Computed values

- wurtzite GaN (P63mc), Ga on N's site, charge 0, spin 1, about C3v symmetry, nucleus: Ga with 3 N at 1.92 to 1.94 Å and 1 Ga at 2.30 Å, 2.3 Å from the atom with the most spin, mean of 3 alike: DFT-HSE06 ⁶⁹Ga quadrupolar coupling constant C_Q 19.1 MHz, η_EFG 0.47, ∫(ρ↑ − ρ↓) dV over the atom's Voronoi cell 0.195 electrons, N_s↑ − N_s↓ in the atom's PAW sphere 0.029 electrons, atomic p spin population ρ_p (PAW sphere) 0.100 electrons, d-projected spin magnetization within the atom's PAW sphere 0.020 electrons